Simulation summary

The (10-11) face of Ga3Ag3Mg (R-3, #148) (12.2 Å slab) was studied in r2SCAN, where its density of states within about 0.2 eV of the Fermi energy equals 0.318 states/eV per atom.

A thin film exposing the (010) face of Cu2NiTi (thickness ≈ 8 Å, indices referred to the ordered cell, Ag substituted for the outermost Cu) was studied in PBEsol, where its density of states within about 0.2 eV of the Fermi energy equals 0.789 states/eV per atom.

Ru2MnAs (Fm-3m, #225) was studied in WC, where its density of states within about 0.2 eV of the Fermi energy equals 0.603 states/eV per atom, its average Fermi velocity equals 3.118 10⁵ m/s, its spin polarization near the Fermi level equals 92.22 % and its largest atomic spin magnetic moment equals 3.215 μB.

Within PBEsol, Nb2Te3 (P2_1/m, #11) is found to have a density of states within about 0.2 eV of the Fermi energy of 0.475 states/eV per atom, a shear modulus (VRH average) of 43.97 GPa, an E_VRH of 110.6 GPa, a Poisson's ratio ν_H in the Hill approximation of 0.258, an aggregate compressional wave velocity V_P of 4.098 km s⁻¹ and a polycrystalline transverse sound velocity of 2.341 km s⁻¹.